Simulation summary

HSE06 hybrid DFT predicts that Sr₂ZnAsN(001) (P2₁/m, No. 11) (terminated by Sr over As, from the bulk band edges) has an E_vac − E_VBM of 2.53 eV.
r2SCAN with HSE06 band edges gives a vacant Cu site (Va_Cu) in delafossite CuAlO₂ (R3̄m, No. 166) (growth conditions giving the lowest defect formation energy) a defect formation energy at the valence band maximum (q = 0) of 1.83 eV and a defect formation energy at the valence band maximum (q = -1) of 1.97 eV.
r2SCAN meta-GGA predicts that TmPt₂Si₂(101) (I4/mmm, No. 139) (terminated by Pt over Si and, on the other side, terminated by Tm over Pt) has an average surface energy of 1.42 J m⁻² and a half the trace of the mean surface stress tensor (tensile positive) of 1.2 N/m.
r2SCAN meta-GGA gives a neutral C vacancy in V2CP MAX phase (P63/mmc) (C-rich) a ΔEf of 1.30 eV.
r2SCAN meta-GGA predicts that Al at infinite dilution in TaRu₃ (P6̄m2, No. 187) (remark: it replaces Ta; with a chemical potential of -1.07 eV for the replaced atom) has a heat of solution ΔH_sol from the pure element of -2.06 eV.